Computed values

When Ca₂Pt₄Al₃ [Cmce] is calculated with r2SCAN, the resistivity times mean free path along worst axis is 21.7 ×10⁻¹⁶ Ω m².
When YNi₃Ga₄ [P4/mmm] is calculated with r2SCAN, the resistivity times mean free path along worst axis is 13.7 ×10⁻¹⁶ Ω m².
We ran r2SCAN on Ba₃Sr₂ [R3̄m] and found that its resistivity times mean free path along worst axis is 489 ×10⁻¹⁶ Ω m².
When ScZr₂Ir [Immm] is calculated with r2SCAN, the resistivity times mean free path along worst axis is 20.9 ×10⁻¹⁶ Ω m².